When Cu4RbS3 [P4/mmm, no. 123] is calculated with r2SCAN, the states at the Fermi level is 0.46 per eV per atom. We ran r2SCAN on Mg3Ca [P6_3/mmc, no. 194] and found that its states at the Fermi level is 0.51 per eV per atom.